Computed values

- rhombohedral Ag4 P2 Sr1 in R3̄m, #166: MACE-MPA-0 (machine-learned potential) formation energy per atom -0.3 eV per atom
- GdCo2 in F-43m: PBEsol formation energy per atom -0.2 eV per atom
- orthorhombic Hf2 Nb1 O8 Zr1 in Pmm2, #25: PBE (remark: doubtful: it includes the strain energy of another functional's geometry) formation energy per atom -3.2 eV per atom
- WMoN2 in P63/mmc: PBE formation energy per atom -0.3 eV per atom